{"compound": "ordered Ba₁.₅Ca₀.₅Pt", "space_group": "C2/m, #12", "method": "r2SCAN+rVV10", "field gradient Vzz (Ca) [×10²¹ V/m²]": 1.10, "field gradient's asymmetry (Ca)": 0.08, "quadrupole coupling size (Ca) [MHz]": 1.08, "highest NQR line (Ca) [MHz]": 0.232}